Pb4SnSe4Te [Cm], (010) surface, 6.5 Å film | r2SCAN meta-GGA | ionization energy 4.62 eV